## SnGe₂SSe₂(112̄0) surface in P3m1, 4.0 Å film
HSE03 results
ionization potential (IP): 5.09 eV

## W2SSe3 in P2/m, sheet, 1 layer
PBE+D3(BJ) results
remark: doubtful
ionization potential (IP): 5.03 eV

## PbSnTe₂(112̄0) surface in R3̄m, 9.0 Å film
HSE06 results
ionization potential (IP): 4.83 eV

## wurtzite silicon carbide(101̄0) surface, 10.7 Å film, hydrogen-capped
r2SCAN results
ionization potential (IP): 5.12 eV